an O vacancy near the interface of SiO2 on Si0.75Ge0.25(001) strained to Si, 5.7 Å into the amorphous SiO2 from interface 1, total charge 0, reaction: Si-Si + HF → Si-F + H-Si; DFT-HSE06 (remark: one path at one site in one model; an end point may not be fully relaxed; the reactants have a lower arrangement; not checked against measurements); initial-state energy on the reaction path, measured from the bare neutral site and isolated HF 0.17 eV